DFT results

Within DFT-r2SCAN, Hf2WRe3 (P63/mmc) is found to have a net magnetic moment μ of 0.00 Bohr magnetons per atom.

Within r2SCAN+rVV10, Cl4Na3Tl (Pm-3m, cubic) is found to have a calculated electronic band gap of 2.38 eV.